Simulation summary

| Crystal | Symmetry | Theory | Net magnetic moment [μB/atom] |
|---|---|---|---|
| Co2 Ni1 Ru5 | I4/mmm | PBEsol | 0.14 |